Relaxed structures from a DFT study of atomic I adsorbed on Ni-terminated δ-Ni2Si(100) (axes b < a < c) precovered with 22.9 Ni per nm²

They can include metastable forms and reference structures, such as a clean host or a free molecule. Learned potentials proposed many of the starting structures, and made any amorphous part.

A slab (INi72Si24, net moment 10.2 μB), relaxed in rev-vdW-DF2 with the first 32 atoms held:
97
Lattice="10.2355 0 0 -0.551 10.2207 0 0 0 25" pbc="T T F"
Ni 0.311 1.679 6
Ni 7.85 4.234 6
Ni 5.154 6.789 6
Ni 2.457 9.344 6
Ni 4.737 0.949 6.646
Ni 2.041 3.504 6.646
Ni 9.58 6.059 6.646
Ni 6.883 8.614 6.646
Si 9.008 0.055 6.872
Si 6.311 2.61 6.872
Si 3.615 5.165 6.872
Si 0.918 7.72 6.872
Si 2.542 1.332 7.232
Si -0.155 3.887 7.232
Si 7.384 6.443 7.232
Si 4.687 8.998 7.232
Ni 8.507 2.226 7.459
Ni 5.81 4.782 7.459
Ni 3.114 7.337 7.459
Ni 0.417 9.892 7.459
Ni 6.777 0.401 8.104
Ni 4.081 2.956 8.104
Ni 1.384 5.511 8.104
Ni 8.923 8.067 8.104
Ni 0.762 2.154 8.508
Ni 8.3 4.709 8.508
Ni 5.604 7.264 8.508
Ni 2.907 9.819 8.508
Ni 9.268 0.329 9.154
Ni 6.571 2.884 9.154
Ni 3.874 5.439 9.154
Ni 1.178 7.994 9.154
Si 4.981 1.205 9.359
Si 2.278 3.755 9.353
Si 9.822 6.317 9.359
Si 7.132 8.877 9.37
Si 8.757 2.499 9.749
Si 6.072 5.058 9.737
Si 3.375 7.613 9.737
Si 0.676 10.157 9.749
Ni 2.785 1.584 10.029
Ni 0.083 4.144 10.029
Ni 7.635 6.709 10.017
Ni 4.94 9.263 10.017
Ni 4.542 3.405 10.531
Ni 1.807 5.997 10.531
Ni 7.224 0.87 10.563
Ni 9.367 8.538 10.563
Ni 0.33 1.698 10.975
Ni 7.858 4.278 10.991
Ni 5.189 6.827 10.972
Ni 2.5 9.355 10.991
Ni 4.728 0.942 11.642
Ni 2.015 3.477 11.626
Ni 9.573 6.049 11.642
Si 3.611 5.161 11.744
Ni 6.884 8.616 11.656
Si 9.013 0.06 11.917
Si 6.308 2.622 11.904
Si 0.931 7.718 11.904
Ni 8.532 2.27 12.323
Ni 0.459 9.919 12.323
Ni 5.825 4.828 12.384
Si 7.441 6.494 12.414
Ni 3.159 7.354 12.384
Si 4.736 9.057 12.414
Si 2.595 1.377 12.464
Si -0.113 3.943 12.464
Ni 4.17 3.055 12.938
Ni 1.478 5.606 12.938
Ni 6.864 0.523 12.989
Ni 9.04 8.16 12.989
Ni 0.559 1.94 13.487
Ni 8.102 4.538 13.522
Ni 5.463 7.116 13.467
Ni 2.747 9.612 13.522
Ni 3.795 5.355 13.93
Ni 9.195 0.252 14.171
Ni 6.444 2.871 14.156
Ni 2.165 3.635 14.194
Ni 1.171 7.867 14.156
Ni 4.872 1.17 14.322
Ni 9.794 6.206 14.322
Ni 7.064 8.805 14.322
Ni 7.594 6.636 14.714
Ni 4.869 9.218 14.714
Ni 2.674 1.494 14.78
Ni 8.65 2.428 14.773
Ni 0 4.028 14.78
Ni 0.611 10.045 14.773
Ni 5.949 5.069 14.902
Ni 3.393 7.491 14.902
Ni 7.045 0.748 15.305
Ni 4.285 3.321 15.316
Ni 1.737 5.735 15.316
Ni 9.255 8.353 15.305
I 4.012 5.584 16.738

A slab (INi72Si24, net moment 10.4 μB), relaxed in rev-vdW-DF2 with the first 32 atoms held:
97
Lattice="10.2355 0 0 -0.551 10.2207 0 0 0 25" pbc="T T F"
Ni 0.311 1.679 6
Ni 7.85 4.234 6
Ni 5.154 6.789 6
Ni 2.457 9.344 6
Ni 4.737 0.949 6.646
Ni 2.041 3.504 6.646
Ni 9.58 6.059 6.646
Ni 6.883 8.614 6.646
Si 9.008 0.055 6.872
Si 6.311 2.61 6.872
Si 3.615 5.165 6.872
Si 0.918 7.72 6.872
Si 2.542 1.332 7.232
Si -0.155 3.887 7.232
Si 7.384 6.443 7.232
Si 4.687 8.998 7.232
Ni 8.507 2.226 7.459
Ni 5.81 4.782 7.459
Ni 3.114 7.337 7.459
Ni 0.417 9.892 7.459
Ni 6.777 0.401 8.104
Ni 4.081 2.956 8.104
Ni 1.384 5.511 8.104
Ni 8.923 8.067 8.104
Ni 0.762 2.154 8.508
Ni 8.3 4.709 8.508
Ni 5.604 7.264 8.508
Ni 2.907 9.819 8.508
Ni 9.268 0.329 9.154
Ni 6.571 2.884 9.154
Ni 3.874 5.439 9.154
Ni 1.178 7.994 9.154
Si 4.976 1.207 9.352
Si 2.284 3.76 9.366
Si 9.825 6.311 9.352
Si 7.125 8.87 9.357
Si 8.767 2.504 9.738
Si 6.072 5.053 9.742
Si 3.37 7.613 9.742
Si 0.68 10.166 9.738
Ni 2.786 1.593 10.036
Ni 0.092 4.145 10.037
Ni 7.633 6.701 10.019
Ni 4.932 9.26 10.02
Ni 7.217 0.878 10.539
Ni 4.528 3.427 10.542
Ni 1.83 5.983 10.542
Ni 9.376 8.532 10.539
Ni 0.326 1.694 10.971
Ni 7.883 4.256 10.989
Ni 5.18 6.816 10.973
Ni 2.476 9.38 10.989
Ni 4.727 0.943 11.63
Ni 2.022 3.485 11.646
Ni 9.575 6.048 11.63
Ni 6.864 8.594 11.636
Si 9.005 0.051 11.815
Si 6.326 2.611 11.872
Si 3.616 5.166 11.867
Si 0.918 7.735 11.871
Ni 5.848 4.817 12.329
Ni 3.148 7.377 12.327
Ni 8.545 2.255 12.375
Si 7.441 6.482 12.433
Si 4.725 9.058 12.434
Ni 0.442 9.931 12.376
Si 2.62 1.394 12.491
Si -0.096 3.971 12.493
Ni 6.863 0.495 12.947
Ni 4.201 3.071 12.946
Ni 1.493 5.639 12.945
Ni 9.011 8.156 12.947
Ni 0.598 1.982 13.426
Ni 8.136 4.502 13.524
Ni 5.431 7.081 13.485
Ni 2.709 9.645 13.524
Ni 9.173 0.229 14.037
Ni 6.525 2.784 14.124
Ni 3.821 5.382 14.12
Ni 1.08 7.943 14.124
Ni 2.228 3.703 14.198
Ni 4.868 1.136 14.263
Ni 9.76 6.199 14.262
Ni 7.031 8.771 14.285
Ni 7.562 6.605 14.735
Ni 4.84 9.184 14.736
Ni 6.013 4.967 14.784
Ni 3.288 7.549 14.782
Ni 2.7 1.546 14.857
Ni 8.708 2.372 14.894
Ni 0.05 4.056 14.861
Ni 0.552 10.101 14.895
Ni 7.039 0.688 15.263
Ni 4.4 3.289 15.27
Ni 1.699 5.848 15.27
Ni 9.196 8.344 15.263
I 0.513 1.891 16.437

A slab (INi72Si24, net moment 10.2 μB), relaxed in rev-vdW-DF2 with the first 32 atoms held:
97
Lattice="10.2355 0 0 -0.551 10.2207 0 0 0 25" pbc="T T F"
Ni 0.311 1.679 6
Ni 7.85 4.234 6
Ni 5.154 6.789 6
Ni 2.457 9.344 6
Ni 4.737 0.949 6.646
Ni 2.041 3.504 6.646
Ni 9.58 6.059 6.646
Ni 6.883 8.614 6.646
Si 9.008 0.055 6.872
Si 6.311 2.61 6.872
Si 3.615 5.165 6.872
Si 0.918 7.72 6.872
Si 2.542 1.332 7.232
Si -0.155 3.887 7.232
Si 7.384 6.443 7.232
Si 4.687 8.998 7.232
Ni 8.507 2.226 7.459
Ni 5.81 4.782 7.459
Ni 3.114 7.337 7.459
Ni 0.417 9.892 7.459
Ni 6.777 0.401 8.104
Ni 4.081 2.956 8.104
Ni 1.384 5.511 8.104
Ni 8.923 8.067 8.104
Ni 0.762 2.154 8.508
Ni 8.3 4.709 8.508
Ni 5.604 7.264 8.508
Ni 2.907 9.819 8.508
Ni 9.268 0.329 9.154
Ni 6.571 2.884 9.154
Ni 3.874 5.439 9.154
Ni 1.178 7.994 9.154
Si 4.979 1.206 9.358
Si 2.289 3.766 9.37
Si 9.823 6.315 9.358
Si 7.12 8.865 9.351
Si 8.768 2.503 9.737
Si 6.069 5.046 9.75
Si 3.364 7.609 9.75
Si 0.679 10.168 9.737
Ni 2.793 1.599 10.017
Ni 0.098 4.152 10.017
Ni 7.627 6.694 10.027
Ni 4.925 9.254 10.027
Ni 7.2 0.886 10.53
Ni 9.385 8.515 10.53
Ni 4.525 3.428 10.562
Ni 1.831 5.98 10.562
Ni 0.346 1.716 10.971
Ni 7.893 4.245 10.99
Ni 5.172 6.808 10.974
Ni 2.465 9.387 10.99
Ni 4.731 0.938 11.641
Ni 9.569 6.053 11.641
Ni 6.857 8.588 11.623
Si 9.004 0.051 11.74
Ni 2.042 3.505 11.657
Si 6.324 2.608 11.902
Si 3.62 5.171 11.915
Si 0.915 7.732 11.902
Ni 5.853 4.809 12.321
Ni 3.139 7.38 12.321
Si 2.6 1.384 12.415
Ni 8.552 2.244 12.382
Si -0.106 3.948 12.415
Ni 0.432 9.938 12.382
Si 7.438 6.489 12.464
Si 4.73 9.054 12.464
Ni 6.871 0.496 12.936
Ni 9.013 8.165 12.936
Ni 4.198 3.05 12.987
Ni 1.471 5.634 12.988
Ni 0.62 2.005 13.465
Ni 8.14 4.501 13.521
Ni 5.399 7.048 13.485
Ni 2.708 9.648 13.52
Ni 9.187 0.243 13.925
Ni 6.565 2.755 14.155
Ni 3.8 5.361 14.17
Ni 1.05 7.981 14.155
Ni 7.006 8.744 14.189
Ni 4.949 1.095 14.318
Ni 2.22 3.693 14.318
Ni 9.714 6.279 14.319
Ni 2.75 1.524 14.715
Ni 0.025 4.106 14.715
Ni 6.003 4.934 14.771
Ni 7.515 6.603 14.777
Ni 3.255 7.537 14.771
Ni 4.84 9.137 14.777
Ni 8.786 2.378 14.902
Ni 0.553 10.179 14.901
Ni 7.13 0.622 15.313
Ni 4.411 3.242 15.302
Ni 1.651 5.856 15.302
Ni 9.124 8.431 15.313
I 9.404 0.475 16.734

A slab (INi72Si24, net moment 10.3 μB), relaxed in rev-vdW-DF2 with the first 32 atoms held:
97
Lattice="10.2355 0 0 -0.551 10.2207 0 0 0 25" pbc="T T F"
Ni 0.311 1.679 6
Ni 7.85 4.234 6
Ni 5.154 6.789 6
Ni 2.457 9.344 6
Ni 4.737 0.949 6.646
Ni 2.041 3.504 6.646
Ni 9.58 6.059 6.646
Ni 6.883 8.614 6.646
Si 9.008 0.055 6.872
Si 6.311 2.61 6.872
Si 3.615 5.165 6.872
Si 0.918 7.72 6.872
Si 2.542 1.332 7.232
Si -0.155 3.887 7.232
Si 7.384 6.443 7.232
Si 4.687 8.998 7.232
Ni 8.507 2.226 7.459
Ni 5.81 4.782 7.459
Ni 3.114 7.337 7.459
Ni 0.417 9.892 7.459
Ni 6.777 0.401 8.104
Ni 4.081 2.956 8.104
Ni 1.384 5.511 8.104
Ni 8.923 8.067 8.104
Ni 0.762 2.154 8.508
Ni 8.3 4.709 8.508
Ni 5.604 7.264 8.508
Ni 2.907 9.819 8.508
Ni 9.268 0.329 9.154
Ni 6.571 2.884 9.154
Ni 3.874 5.439 9.154
Ni 1.178 7.994 9.154
Si 4.98 1.208 9.359
Si 2.285 3.758 9.359
Si 9.82 6.317 9.359
Si 7.129 8.871 9.359
Si 8.764 2.498 9.74
Si 6.066 5.057 9.75
Si 3.375 7.613 9.723
Si 0.678 10.162 9.75
Ni 2.786 1.587 10.031
Ni 0.094 4.15 10.017
Ni 7.625 6.7 10.031
Ni 4.939 9.263 10.015
Ni 4.523 3.423 10.543
Ni 1.836 5.988 10.546
Ni 9.365 8.534 10.543
Ni 7.223 0.872 10.553
Ni 0.332 1.71 10.98
Ni 7.881 4.256 10.98
Ni 5.153 6.834 10.984
Ni 2.502 9.346 10.984
Ni 4.723 0.943 11.641
Ni 2.031 3.49 11.639
Ni 9.566 6.048 11.639
Ni 6.878 8.6 11.641
Si 9.012 0.055 11.875
Si 6.312 2.614 11.875
Si 3.609 5.174 11.854
Si 0.928 7.715 11.853
Ni 8.53 2.251 12.35
Ni 5.844 4.829 12.319
Ni 0.463 9.928 12.319
Si -0.115 3.93 12.419
Ni 3.137 7.361 12.445
Si 4.731 9.043 12.41
Si 2.602 1.396 12.462
Si 7.444 6.506 12.462
Ni 6.864 0.493 12.965
Ni 4.186 3.078 12.957
Ni 1.462 5.594 12.966
Ni 9.039 8.178 12.957
Ni 0.584 1.962 13.492
Ni 8.118 4.521 13.492
Ni 5.434 7.09 13.497
Ni 2.742 9.641 13.497
Ni 9.2 0.254 14.128
Ni 6.5 2.812 14.128
Ni 3.779 5.379 14.084
Ni 1.123 7.896 14.084
Ni 4.896 1.142 14.287
Ni 2.206 3.663 14.275
Ni 9.729 6.233 14.275
Ni 7.067 8.783 14.287
Ni 0.013 4.064 14.724
Ni 4.875 9.196 14.713
Ni 2.705 1.502 14.771
Ni 8.695 2.425 14.804
Ni 5.978 4.986 14.775
Ni 7.545 6.614 14.771
Ni 0.612 10.07 14.775
Ni 3.32 7.555 14.927
Ni 7.074 0.714 15.283
Ni 4.366 3.286 15.281
Ni 1.644 5.786 15.335
Ni 9.237 8.369 15.281
I 2.746 6.94 17.265

A slab (INi72Si24, net moment 10.4 μB), relaxed in rev-vdW-DF2 with the first 32 atoms held:
97
Lattice="10.2355 0 0 -0.551 10.2207 0 0 0 25" pbc="T T F"
Ni 0.311 1.679 6
Ni 7.85 4.234 6
Ni 5.154 6.789 6
Ni 2.457 9.344 6
Ni 4.737 0.949 6.646
Ni 2.041 3.504 6.646
Ni 9.58 6.059 6.646
Ni 6.883 8.614 6.646
Si 9.008 0.055 6.872
Si 6.311 2.61 6.872
Si 3.615 5.165 6.872
Si 0.918 7.72 6.872
Si 2.542 1.332 7.232
Si -0.155 3.887 7.232
Si 7.384 6.443 7.232
Si 4.687 8.998 7.232
Ni 8.507 2.226 7.459
Ni 5.81 4.782 7.459
Ni 3.114 7.337 7.459
Ni 0.417 9.892 7.459
Ni 6.777 0.401 8.104
Ni 4.081 2.956 8.104
Ni 1.384 5.511 8.104
Ni 8.923 8.067 8.104
Ni 0.762 2.154 8.508
Ni 8.3 4.709 8.508
Ni 5.604 7.264 8.508
Ni 2.907 9.819 8.508
Ni 9.268 0.329 9.154
Ni 6.571 2.884 9.154
Ni 3.874 5.439 9.154
Ni 1.178 7.994 9.154
Si 4.98 1.206 9.368
Si 2.286 3.756 9.354
Si 9.821 6.314 9.357
Si 7.122 8.873 9.354
Si 8.768 2.496 9.744
Si 6.066 5.057 9.745
Si 3.376 7.61 9.739
Si 0.676 10.168 9.74
Ni 2.788 1.589 10.038
Ni 0.094 4.145 10.02
Ni 7.628 6.704 10.021
Ni 4.932 9.258 10.037
Ni 7.223 0.871 10.544
Ni 4.525 3.427 10.544
Ni 1.836 5.976 10.54
Ni 9.362 8.543 10.54
Ni 0.345 1.701 10.991
Ni 7.878 4.261 10.974
Ni 5.173 6.826 10.99
Ni 2.473 9.36 10.972
Ni 4.719 0.929 11.65
Ni 2.036 3.493 11.633
Ni 9.561 6.039 11.638
Ni 6.874 8.608 11.633
Si 0.915 7.717 11.816
Si 9.023 0.055 11.874
Si 6.313 2.611 11.868
Si 3.615 5.18 11.874
Ni 8.545 2.262 12.329
Ni 5.845 4.823 12.324
Si -0.098 3.927 12.435
Si 7.422 6.503 12.437
Ni 3.139 7.375 12.378
Ni 0.456 9.92 12.376
Si 2.601 1.415 12.495
Si 4.766 9.058 12.49
Ni 6.896 0.513 12.949
Ni 4.189 3.083 12.948
Ni 1.472 5.6 12.95
Ni 9.01 8.16 12.949
Ni 2.745 9.647 13.427
Ni 0.598 1.947 13.527
Ni 8.127 4.526 13.486
Ni 5.407 7.09 13.526
Ni 1.085 7.894 14.039
Ni 9.222 0.23 14.128
Ni 6.517 2.826 14.123
Ni 3.777 5.388 14.128
Ni 4.924 1.147 14.205
Ni 2.221 3.644 14.27
Ni 9.728 6.215 14.291
Ni 7.016 8.8 14.27
Ni 0.023 4.05 14.738
Ni 7.537 6.627 14.74
Ni 8.71 2.413 14.785
Ni 5.985 4.993 14.78
Ni 2.747 1.502 14.862
Ni 3.249 7.548 14.897
Ni 4.848 9.212 14.859
Ni 0.62 10.037 14.896
Ni 7.098 0.734 15.274
Ni 4.397 3.295 15.274
Ni 1.657 5.789 15.267
Ni 9.187 8.354 15.267
I 2.657 9.555 16.441
